1. orthorhombic ZrSi2 (Fddd), neutral nitrogen interstitial defect, 36-atom host supercell: r2SCAN DOS within ~0.4 eV of E_F 0.298 states/eV per atom